DFT results

When In4NP3 (space group R3m, No. 160) (+2% biaxial strain in the (0001) plane) is calculated with r2SCAN+SOC (remark: doubtful: the average over energy may be far from the value at the Fermi level itself, and can even change the other way), the density of states within about 0.2 eV of the Fermi level is 0.039 states/eV per atom.